Calculated properties

Q: What does r2SCAN+rVV10 give for NaNbTe2 (P21/m)?
A: The ρ_calc is 6.13 g/cm^3, the E_compound − E_competing phases is 27 meV atom⁻¹, the cohesive energy is 3.97 eV/atom and the Fermi-level density of states is 0.27 per eV per atom.